Calculated properties

r2SCAN meta-GGA predicts that the P-4m2 phase of Si₃Ge with gallium substituted for 3.12% of its germanium atoms (3.8×10²⁰ dopants per cm³) (ordered alloy, periodic array of neutral dopants, at the undoped r2SCAN lattice, site symmetry -42m) (remark: not checked against measurements) has a mean nearest-neighbor distance of Ga of 2.379 Å, a displacement of Ga from the lattice site of 0.00 Å and a mean nearest-neighbor distance of the replaced atom in the undoped host of 2.396 Å.
r2SCAN meta-GGA gives F-43m SiGe containing 7.3×10²⁰ cm⁻³ of Ga_Ge defects (3.12% of Ge sites) (ordered alloy, periodic array of neutral dopants, at the undoped r2SCAN lattice, site symmetry -43m) (remark: not checked against measurements) a mean nearest-neighbor distance of Ga of 2.383 Å, a displacement of Ga from the lattice site of 0.00 Å and a mean nearest-neighbor distance of the replaced atom in the undoped host of 2.402 Å.